First-principles data

Calculations on the isolated neutral V–Cd diatomic system (lowest electronic state found, relative to the separate atoms) with scalar-relativistic PBE0 (remark: not checked against measurements) yield an energy relative to the separated atoms at R = 2 Å of 2.746 eV, an energy relative to the separated atoms at R = 2.2 Å of 0.966 eV, an energy relative to the separated atoms at R = 2.4 Å of 0.122 eV and an energy relative to the separated atoms at R = 2.6 Å of -0.232 eV. Calculations on Ga on P's site in zinc-blende InP (F-43m) (charge -2, atom: P with 4 In at 2.53 to 2.60 Å, 4.2 Å from the defect) with r2SCAN ΔSCF (remark: such values missed their lab check, which had only other elements; one k-point can split like atoms by about 0.3 eV) yield a P 2p core-level binding energy shift from the defect-free crystal of -0.58 eV, an initial-state P 2p binding-energy shift with respect to the pristine crystal of -0.56 eV and a screening contribution to the P 2p binding-energy shift with respect to the pristine crystal of -0.02 eV. With r2SCAN+rVV10, we obtain for a freestanding (001)-oriented ZrO2 thin film 6 cation layers thick, cut from the ferroelectric orthorhombic Pca2_1 phase (polar axis c, with 1 × (OH⁻ added on the positive face and H⁺ added on the negative face) per 27 Å² cell) (remark: not checked against measurements; rough, as the bare film leaves this phase) a formation energy per pair of surface charges from the clean film and H2O (negative when energetically favoured) of -1.579 eV. With HSE06, we obtain for Pca2_1 HfO2:(Al,Ce) with 6.25% Al and 3.12% Ce on the cation sublattice and 1.56% charge-compensating V_O on the O sublattice (stress-free, one quasi-random Hf29Al2CeO63 cell, single domain, axis 1 the long one and 3 along the polarization as counted from fluorite) (remark: not checked against measurements) an e33 of -1.40 C m⁻², an e31 of -1.73 C m⁻², an e32 of -1.34 C m⁻², an e15 of -0.23 C m⁻² and an e24 of 0.62 C m⁻². Calculations on the gas-phase reaction BiH2(SiMe3) → BiH + SiHMe3 with ωB97M(2)//PBE0-D3(BJ) (remark: not checked against measurements; spin-orbit coupling is treated only roughly) yield a ΔH_298K for the reaction of 41.2 kJ/mol. Calculations on the reaction AlMe2(OiPr) → AlC4H10O* + CH3* (AlMe2(OiPr) = isopropoxodimethylaluminium) on OH-terminated amorphous SiO2 (4.1 OH nm⁻²) (1.45 nm² cell, gas at 10 Pa) with transition-state theory on rev-vdW-DF2//r2SCAN+rVV10 (remark: this method missed its lab check on sticking probabilities; one patch of a glass that a learned potential made; the adsorbed and transition states count from slightly different forms of the surface; the slab has a lower form; with estimated vibrations) yield a log10 of the net turnover frequency in s⁻¹ at 150 °C, neglecting competing reactions of -30.3, a log10 of the net turnover frequency in s⁻¹ at 250 °C, neglecting competing reactions of -23.2, a log10 of the net turnover frequency in s⁻¹ at 350 °C, neglecting competing reactions of -20.0 and a log10 of the net turnover frequency in s⁻¹ at 450 °C, neglecting competing reactions of -17.7. With rev-vdW-DF2//r2SCAN+rVV10, we obtain for disilazane adsorbed on hydroxylated α-Al2O3(0001), with 15.3 bridging OH per nm² (coverage 0.73 per nm², intact) (remark: not checked against measurements) an E_ads (negative for stable adsorption) of -0.71 eV. With r2SCAN with spin–orbit coupling, we obtain for elemental ruthenium (Ru) (r2SCAN structure) a resistivity–mean free path product for transport along a, constant-λ approximation of 5.19 ×10⁻¹⁶ Ω m², a resistivity–mean free path product for transport along c, constant-λ approximation of 3.85 ×10⁻¹⁶ Ω m² and a ρλ (constant λ, from direction-averaged σ) of 4.65 ×10⁻¹⁶ Ω m². With r2SCAN ΔSCF, we obtain for the nearest metal to an H on metal at an O vacancy holding one H (charge +1) in amorphous In-Ga-Zn oxide (In:Ga:Zn = 1:1:4) (remark: not checked against measurements; a learned potential made the glass; without the cell's charged background, about 0.2 eV higher per unit of positive charge; some sites include a lasting rearrangement of the glass) a mean Ga 2p core-level binding-energy shift over 5 Ga sites (relative to the Ga mean in the defect-free film) of 0.31 eV, a Ga 2p binding energy minus its mean value in the defect-free film (minimum over 5 Ga sites) of 0.09 eV, a highest gallium 2p binding-energy shift among the 5 sites occupied by gallium, with that element's mean in the defect-free film taken as zero of 0.59 eV, a mean Zn 2p core-level binding-energy shift over 6 Zn sites (relative to the Zn mean in the defect-free film) of 0.36 eV, a Zn 2p binding energy minus its mean value in the defect-free film (minimum over 6 Zn sites) of 0.14 eV and a highest zinc 2p binding-energy shift among the 6 sites occupied by zinc, with that element's mean in the defect-free film taken as zero of 0.62 eV. With r2SCAN, we obtain for a Ga atom (bonded to 5 O; 3.74 Å from the defect) at an O vacancy holding two H (charge +2; as one H on metal and a hydroxyl; the missing O was bonded to 3 In and 1 Ga; nearest metals In at 2.1 Å, Ga at 2.1 Å, In at 2.4 Å, In at 2.6 Å and In at 3.3 Å) in amorphous oxide of In and Ga in the atomic ratio 2:1 (remark: such values missed their lab check; a learned potential made the glass) a C_Q (e²qQ/h) of ⁷¹Ga of -13.9 MHz and an asymmetry parameter η of the electric field gradient tensor of 0.52. With PBEsol, we obtain for Pca2_1 Hf0.5Zr0.5O2:(Al,Y) with 6.25% Al and 6.25% Y on the cation sublattice and 3.12% charge-compensating V_O on the O sublattice (stress-free, one quasi-random Hf14Zr14Al2Y2O62 cell) (remark: not checked against measurements) a one third of the trace of the optical dielectric tensor of 5.14. With r2SCAN, we obtain for Ru_i in monoclinic hafnium(IV) oxide (P21/c) (in its lowest form at each charge) (remark: the spin is unsure; the supercell may bias an open shell's anisotropy; not checked against measurements) a min eig(Pij), elastic dipole tensor, q = +2, EF − E_VBM = 0 (positive for expansion) of 4.9 eV, a median eigenvalue of Pij for q = +2 and EF = Ev (positive = lattice expansion) of 13.8 eV and a maximum principal elastic dipole, charge +2, EF − E_VBM = 0 (positive for expansion) of 18.4 eV. With HSE06, we obtain for N_O-V_O in monoclinic hafnium zirconate (HfZrO4) (Pc) (polar orthorhombic phase, Hf and Zr in alternate (001) planes, charge 0, spin 1/2, on the O site with 1 Hf and 2 Zr at a mean 2.11 Å and the O site with 2 Hf and 2 Zr at a mean 2.19 Å, about C1 symmetry, nucleus: O with 2 Zr at 2.06 to 2.13 Å and 1 Hf at 2.14 Å, 2.13 Å from the atom with the most spin) a ¹⁷O principal hyperfine coupling constant (smallest in magnitude) of -4.70 MHz, an intermediate-magnitude principal value of the ¹⁷O hyperfine tensor of -4.86 MHz, a largest-magnitude principal value of the ¹⁷O hyperfine tensor of -13.9 MHz and an A_iso^core(¹⁷O) of 2.09 MHz. With optB88-vdW//r2SCAN+rVV10, we obtain for the reaction MoCl5 → MoCl4* + Cl* at a full inhibitor layer of 1,2,4-triazole (bound by triazole → C2H3N3*; 2.7 per nm²), less one molecule per cell, on clean W(110) (1.48 nm² cell) (remark: not checked against measurements) a transition-state energy referenced to the reactants at infinite separation of -5.94 eV, an ETS − EIS, with the adsorbed state as initial state (IS) of 0.18 eV, a ΔETS, inhibited minus uninhibited surface, each at its best site of 0.06 eV and a ΔEr for forming the adsorbed products from the non-interacting reactants of -5.98 eV. Calculations on gaseous SnMe2(vinyl) (name: dimethyl(vinyl)tin) with ωB97M-V//ωB97X-D3(BJ) yield an E(cation//cation) − E(cation//neutral) of -0.91 eV and an energy change of the anion on relaxation from the neutral geometry of -0.60 eV. Calculations on loss of one H atom from adsorbed Ta(CH3)3Cl2 to the surface, forming Ta(CH2)(CH3)2Cl2* and H*, on Si-terminated TaSi2(10-12) with r2SCAN+rVV10//rev-vdW-DF2 (remark: the same calculation in rev-vdW-DF2 missed its lab check; the barrier may be too low, as DFT didn't follow the whole path) yield an intrinsic activation energy of the surface step, from the adsorbed reactant of 0.57 eV and a saddle-point energy with respect to the gaseous reactant of -0.69 eV. Calculations on an In atom (bonded to 6 O; 3.50 Å from the defect) at an O vacancy holding one H (charge +1; as H on metal; the missing O was bonded to 1 In, 1 Ga and 2 Zn; nearest metals In at 1.9 Å, Zn at 2.0 Å, Zn at 2.1 Å, Ga at 2.2 Å and Ga at 3.6 Å) in amorphous In-Ga-Zn-O (In:Ga:Zn = 2:1:1) with HSE06 on r2SCAN geometries (remark: such values missed their lab check, which had only other elements; a learned potential made the glass) yield an indium-115 quadrupolar coupling C_Q of -363 MHz. Calculations on perovskite SrTiO3 with 1 Zr for Ti in 4 formula units ((111) film at +2% biaxial strain, space group P1, pseudocubic axes a ≤ b ≤ c, single domain at 0 K and fixed strain) with LDA (remark: the same calculation in r2SCAN+rVV10 missed its lab check; for one orientation of the dopants; the cell is polar, so this may be a frozen ferroelectric's response; omits the quantum motion that keeps real SrTiO3 non-polar) yield a Tr(ε_static)/3 of 84.5, a static relative permittivity along the film normal of 99.7, a static dielectric constant ε0 in the a direction of 105, an εb(0) of 99.2 and a static dielectric constant along c of 48.9. Calculations on a surface N atom (bonded to H and Si, and to Si of the adsorbate; donating an H bond to N; level with the adsorbate-free surface's top heavy atom) beside the adsorbed product of the step N-H* + SiH2(NHtBu)2 → N-SiH2(NHtBu)* + tBuNH2 on (0001) face of beta-Si3N4 bearing 6.0 NH2 and 6.0 NH species per square nanometre (coverage 0.67 per nm²) with PBEsol ΔSCF on r2SCAN+rVV10 geometries (remark: its lab check passed, but had no case like this; the product may have lower forms) yield a N 1s core-level binding energy (CLBE, from the surface's pre-adsorption vacuum level, aligned to one measured peak) of 401.46 eV and a ΔEB(N 1s) relative to the substrate line of 0.91 eV. With r2SCAN + T-matrix and Boltzmann transport, we obtain for As_i in aluminium nitride (AlN) (charge -1, no free-carrier scattering, 1e20 defects/cm³) (remark: this method missed its lab check on dopants that give free carriers; the defect's scattering is probably a little low; rough, as an atom is too loosely held to be harmonic) an average phonon-defect scattering rate at 2 THz due to force-constant changes only of 79 ns⁻¹, an average phonon-defect scattering rate at 3 THz due to force-constant changes only of 130 ns⁻¹, an average phonon-defect scattering rate at 4 THz due to force-constant changes only of 58 ns⁻¹, an average phonon-defect scattering rate at 6 THz due to force-constant changes only of 210 ns⁻¹, an average phonon-defect scattering rate at 8 THz due to force-constant changes only of 190 ns⁻¹ and an average phonon-defect scattering rate at 12 THz due to force-constant changes only of 200 ns⁻¹. With ωB97X-D3(BJ), we obtain for gaseous Hf(NMe2)(OMe) (name: (dimethylamido)(methoxo)hafnium) a zero-point vibrational energy of 3.358 eV. Calculations on an extra Ga atom in fluorosilicate glass (SiOF) with 7% F (Fermi level at mid-gap) with r2SCAN+rVV10 on r2SCAN geometries (remark: not checked against measurements; the glass is a bond-switching model) yield a q of the most stable charge state of 1 e. With CCSD(T)//PBE0-D3(BJ), we obtain for the gas-phase reaction Al(OMe)3 + NH3 → Al(NH2)(OMe)2 + MeOH (remark: not checked against measurements) a ΔH_298K for the reaction of 43.8 kJ/mol. Calculations on the removal of one surface atom as GeF4(g) on initially bare Si0.5Ge0.5(100), with buckled dimers (p(2×2)), after adsorbing 8.2 F per nm² (1.23 nm² cell) with rev-vdW-DF2//r2SCAN+rVV10 (remark: not checked against measurements; a rebuilt layer, which a real surface needn't reach; an upper bound; one random arrangement of the alloy) yield an energy of removal at the most favourable site found, using surface ligands where any are needed of 5.83 eV. Calculations on the gas-phase dissociation WCl5(NH2) → WCl5 + NH2 with ωB97M-V//ωB97X-D3(BJ) (remark: not checked against measurements) yield a bond strength (BDE, 0 K) of 2.10 eV. Calculations on rutile-phase TiO2 containing 1 Mg and 2 Sb in place of Ti atoms per 8 formula units (lowest arrangement found, stress-free, space group Imm2, the ideal rutile cell's axes a ≤ b, single domain at 0 K and fixed strain) with PBEsol (remark: the same calculation in r2SCAN+rVV10 missed its lab check; the cell is polar, so this may be a frozen ferroelectric's response; its symmetry isn't settled; undoped rutile TiO2 comes out much too soft) yield a dielectric constant along b between fields of ±1 MV/cm of 116, a b-axis polarisation at 1 MV/cm relative to zero field of 10.17 μC/cm² and an ESD at 1 MV/cm along b of 3.36 J/cm³. With r2SCAN ΔSCF on r2SCAN+rVV10 geometries, we obtain for a Ti atom (in Cl3Ti; bonded to 3 Cl, and to 3 Si and 4 Ni of the surface) of reacted TiCl4 (split into Cl3Ti (on Ni and Si) and Cl (on Si)) on clean NiSi(010) (Pnma setting, b the shortest axis) (coverage 0.89 per nm²) (remark: not checked against measurements; the thin slab distorts; the surface is metastable, as it has a lower form; other products may be lower; less sure for a transition metal in a compound) a Ti 2p3/2 binding energy shift relative to Ti bonded to 4 Cl in gas-phase TiCl4, with the work function of the adsorbate-free surface added of -5.70 eV, an initial-state contribution to ΔCEBE(Ti 2p3/2) w.r.t. Ti bonded to 4 Cl in an isolated TiCl4 molecule, with the work function φ of the adsorbate-free slab added of -1.82 eV and a final-state (FS) term of the Ti 2p3/2 CLS (ref. Ti bound to 4 Cl in TiCl4 gas, adsorbate-free surface WF added) of -3.88 eV. Calculations on V_Si in tetragonal diplatinum silicide (Pt2Si) (I4/mmm) with PBEsol (remark: the same calculation in r2SCAN missed its lab check on diffusion in compounds) yield a defect formation energy (effective), E_f^eff, for the on-stoichiometry crystal at 300 °C of 1.29 eV. With r2SCAN+rVV10, we obtain for an inhibitor layer of butyltrihydroxysilane (bound by Si(nBu)(OH)3 → SiC4H11O3* + ½ H2) on clean Cu(111) (1.48 nm² cell, 0.7 molecules per nm²) a mean O–Cu bond distance between adsorbate and surface of 2.09 Å, an average Bader partial charge of the largest surface-bound fragment of a molecule of -0.65 e and an inhibitor-induced change in the dipole moment of the cell, relative to the uninhibited surface, positive if its positive end points away from the surface of 0.46 e Å. With LAK on r2SCAN geometries, we obtain for a Ga atom (neighbours O at 1.79, 1.81, 1.87 and 2.11 Å; nearest metal Ga at 3.13 Å; 3.92 Å from the defect) at an O vacancy (charge +2; the missing O was bonded to 3 Ga; nearest metals Ga at 1.9 Å, Ga at 1.9 Å, Ga at 2.4 Å, Zn at 2.7 Å and Zn at 3.1 Å) in amorphous In-Ga-Zn oxide (In:Ga:Zn = 1:3:2) (remark: such values missed their lab check; a learned potential made the glass; the sign means little, as η is near 1) a C_Q (e²qQ/h) of ⁷¹Ga of 25.1 MHz and an asymmetry parameter η of the electric field gradient tensor of 0.97. Calculations on a 3-layer stack of GaS in AbbA BccB CaaC stacking (sites lettered from the bottom, anions in capitals) with optB86b-vdW (remark: not checked against measurements) yield a separation of the closest atomic planes of layers 1 and 2 (numbered bottom to top) of 3.125 Å and a separation of the closest atomic planes of layers 2 and 3 (numbered bottom to top) of 3.125 Å. Calculations on the product complex of the gas-phase ligand exchange Al(CH3CH(CH3)O)(CH3)2 + AlH3 → AlH(CH3CH(CH3)O)(CH3) + AlH2(CH3) (singlet) with ωB97X-D3(BJ) yield a ΔS with respect to the free reactants at 298 K and 1 bar of -180.2 J/(mol K), an Al-Al bond length for the extra bond linking the two reactants of 2.69 Å, a Mayer bond order of the additional Al–Al bond between the two reactants of 0.18, an Al···H separation in the additional bonding contact between the reactants of 1.75 Å, a Mayer bond order (MBO) of the additional Al–H bond linking the reactants of 0.47 and an O···Al separation in the additional bonding contact between the reactants of 1.84 Å.